In experiments on SnSe (Pnma), the formation enthalpy is -88.7 kJ/mol, or -0.46 eV/atom (298.15 K).
Task: estimate the DFT-LDA result for SnSe (I4/m).
Answer: ΔE_f -0.30 eV atom⁻¹

Task: estimate the HSE06 hybrid DFT result for Cd5 S4 Se1 (R3m, No. 160) (at 6 GPa).
Answer: lowest zone-centre optic mode frequency (negative when imaginary) 21.27 cm^-1

Experiment gives unstrained S3 Sb2 (stibnite, Pnma) a band gap of 1.72 eV.
Q: What does HLE17 give for S3 Sb2 (P2₁/c, No. 14) (+1.6% equibiaxial strain in (010))?
A: The calculated E_gap is 2.07 eV.

Task: estimate the PET-OMAD-S (machine-learned potential) result for Cd2 Pb1 S2 Se1 (P1, No. 1) (lattice parameters set to Cd₂HgS₂Se values).
Answer: lowest zone-centre optic mode frequency (negative when imaginary) 31.49 cm^-1

Q: What does HISS+SOC give for Ir2 Sc1 Zr1 (P4/mmm, No. 123)?
A: The atomic volume is 17.1 Å³ per atom.

Task: estimate the PET-OMat-S (machine-learned potential) result for Ca1 Pd2 Sn1 (R3̄m, No. 166) (+4.5% [11̄00] uniaxial strain).
Answer: lowest zone-centre optic mode frequency (negative when imaginary) 67.03 cm^-1

Task: estimate the r2SCAN meta-GGA result for LaCaCu2Ga2 (P-3m1).
Answer: ΔE_f -0.42 eV atom⁻¹

Task: estimate the DFT (PBEsol) result for B2 Mg1 S4 (I4/m, No. 87).
Answer: ΔE_f -0.67 eV atom⁻¹

Q: What does DFT-LDA give for N6 Ru3 Ta2 V1 (P6̄m2, No. 187)?
A: The average DOS within approximately ±0.4 eV of the Fermi level is 0.790 states/eV per atom.

Q: What does r2SCAN meta-GGA give for Al2 As1 P1 (R3m, No. 160) (lattice parameters set to Ga₂PAs values)?
A: The calculated lowest direct bandgap is 2.609 eV.

Task: estimate the HSE12s result for Sn2PbSiO8 (C2/m) (on the lattice of Sn2GeSiO8).
Answer: calculated E_gap 3.51 eV

Q: What does r2SCAN meta-GGA give for MgZnO2 (P4/mmm) (+3% uniaxial strain along [110]) (remark: doubtful: two programs disagree under PBEsol)?
A: The κ_L along the c axis at room temperature is 14.06 W/m-K.

Q: What does r2SCAN+SOC give for Pd2 Sb1 Sc1 (I4/mmm, No. 139)?
A: The atomic volume is 17.7 Å³ per atom.

Task: estimate the r2SCAN meta-GGA result for Cu1 Ir1 Ni2 (P4/mmm, No. 123).
Answer: atomic volume 11.7 Å³ per atom

Task: estimate the DFT (PBEsol) result for Br1 In1 O4 Sb2 (P4/mmm, No. 123).
Answer: lowest zone-centre optic mode frequency (negative when imaginary) 59.62 cm^-1, one-third of the trace of the high-frequency dielectric tensor 6.733, strong optical absorption onset E_onset at 10 μm⁻¹ 2.817 eV, R(589 nm) 24.26 %, RI at 589 nm 2.939 and extinction coefficient k at 589 nm 0.072

Task: estimate the PBEsol+D3(BJ) result for Ag1 Al1 Se4 Si1 (I4̄, No. 82) (-1% [001] uniaxial strain).
Answer: calculated lowest direct bandgap 2.102 eV